| Compound | Symmetry | Theory | Result |
|---|---|---|---|
| Sr3Pt3Ga2 | Pnma | r²SCAN | states at Fermi level with spin-orbit coupling 0.27 per eV per atom |
| monoclinic Ga3AuMg3 | C2/m | r²SCAN | states at Fermi level with spin-orbit coupling 0.26 per eV per atom |
| Pt9AgGa2 | P4/mmm | r²SCAN | states at Fermi level with spin-orbit coupling 0.90 per eV per atom |
| monoclinic InSr2TeO6 | P2_1/c | r²SCAN | states at Fermi level with spin-orbit coupling 0.14 per eV per atom |
| orthorhombic Zn2PtPdLa | Imm2 | r²SCAN | states at Fermi level with spin-orbit coupling 0.49 per eV per atom |
| orthorhombic Au5RhSc6 | Cmmm | r²SCAN | states at Fermi level with spin-orbit coupling 0.56 per eV per atom |
| rhombohedral Al9Ir8Ti13 | R3m | r²SCAN | states at Fermi level with spin-orbit coupling 0.06 per eV per atom; cohesive energy with spin-orbit coupling 5.71 eV/atom |
| orthorhombic Au6AgSb | Fmmm | r²SCAN | states at Fermi level with spin-orbit coupling 0.28 per eV per atom |